Simulation summary

Within PBEsol, Ag2CoAl3 in #123 is found to have a N(E) within ~0.2 eV of EF of 0.325 states/eV per atom, a spin polarization around the Fermi energy of -25.46 %, a Voigt–Reuss–Hill shear modulus of 52.06 GPa, a modulus of elasticity (Hill average) of 137.7 GPa, a second-order elastic constant C11 of 198.3 GPa and a second-order elastic constant C12 of 94.45 GPa.
Within r²SCAN+D3(BJ)+SOC, ordered In0.2Sc0.2Al0.6N in #160 (+2.4% [0001] uniaxial strain, lateral dimensions fixed) is found to have a strain energy Es of 8.181 meV/atom and a uniaxial tensile stress (negative in compression) of 8.911 GPa.
Within AM05, GaAlBP3 in #156 is found to have an atomic volume of 17.3 A^3/atom.
ordered In0.5Ga2.5BP4 in #160 was studied in MACE-MPA-0 (machine-learned potential), where its min. optical phonon freq. at Γ (imag. as negative) equals 34.91 cm⁻¹.
CaAuSb in P63mc (+1.2% uniaxial strain along [1-100]) was studied in PET-OMat-S (machine-learned potential) (remark: without LO-TO splitting), where its maximum zone-center phonon frequency (no LO-TO splitting) equals 192 cm⁻¹.
ordered InP0.75Sb0.25 in #156 was studied in r²SCAN (remark: without LO-TO splitting), where its maximum zone-center phonon frequency (no LO-TO splitting) equals 324 cm⁻¹.
Within MS0, La3Tl3Se2STe3 in #8 is found to have an atomic volume of 34.7 A^3/atom.
CaMgSn in #186 was studied in PBEsol, where its lattice constant a equals 4.888 Å, its c lattice constant equals 7.516 Å, its density equals 3.910 g/cm³ and its ⟨dNN⟩ equals 2.999 Å.
Within PBEsol, LuAlTa2O8 in #10 (remark: doubtful) is found to have a conduction-band effective mass of 0.88 m₀.
ordered In0.5Al0.5BAs2 in #25 (in the InAlB2P4 lattice) was studied in HLE17, where its theoretical minimum direct energy gap equals 0.757 eV.
Cd2Zn in #12 was studied in PBEsol, where its atomic volume equals 19.1 A^3/atom.
When Mg2SiO4 (forsterite, Pnma) is measured, the band gap is 8.8 eV. Mg2SiO4 (magnesium orthosilicate) in #70 was studied in LDA, where its theoretical minimum direct energy gap equals 4.296 eV.
PtTiCuAl in #131 was studied in r²SCAN, where its total magnetic moment per atom equals 0.21 μB/atom.
TaS2 (tantalum(IV) sulfide) in #166 (ε_[1-100] = -2.4%, uniaxial) was studied in r²SCAN+SOC, where its N(E) within ~0.2 eV of EF equals 0.486 states/eV per atom and its average band velocity magnitude at EF equals 5.419 10⁵ m/s.
Within HSEsol+SOC, V4NbC4 in #87 is found to have an atomic volume of 9.9 A^3/atom.
Within r²SCAN+SOC, Au2PdInSb in #156 is found to have a N(E) within ~0.2 eV of EF of 0.406 states/eV per atom.
Within PBEsol, Hg2MgSeTe2 in #8 is found to have a K0 of 42 GPa.
In experiments on NiO (R-3m), the ordered moment is 2 μB (rhombohedral, for Ni, neutron diffraction). Within r²SCAN+SOC, NiO (nickel(II) oxide) in #166 is found to have a highest spin magnetic moment among all atomic sites of 1.545 μ_B and a magnitude of the largest atomic orbital magnetic moment of 0.077 μ_B.
Within SG4, ZrAuGa2 in P4/mmm (at 1.5 GPa) is found to have a min. optical phonon freq. at Γ (imag. as negative) of 74.21 cm⁻¹.
Within SG4, PdCu4In in #65 is found to have a N(E) within ~0.4 eV of EF of 0.351 states/eV per atom.
VRh in #10 (+2% (001) biaxial strain, out-of-plane dimension fixed) was studied in r²SCAN, where its ⟨dNN⟩ equals 2.548 Å, its minimum first-shell distance around V equals 2.501 Å and its distance from V to its farthest first-shell neighbor equals 2.809 Å.
Li2ZnSiS2Te2 in #5 was studied in r²SCAN (remark: without LO-TO splitting), where its maximum zone-center phonon frequency (no LO-TO splitting) equals 504 cm⁻¹.
Within r²SCAN, ordered CaCuSb0.5As0.5 in #74 is found to have a N(E) within ~0.4 eV of EF of 0.094 states/eV per atom, a max. Γ phonon freq. (computed cell) of 223.3 cm⁻¹ and an alloy formation enthalpy from the P4/nmm parent compounds CaCuAs and CaCuSb of 12.49 meV/atom.
Within PBEsol, K3HF2 in #164 is found to have an atomic volume of 19.6 A^3/atom.